Sc₆NiRu₂Ir₃ (C2/m), +1% uniaxial deformation along [010] by GGA-PBEsol (remark: without LO-TO splitting) => highest optical phonon frequency at Γ 291 cm^-1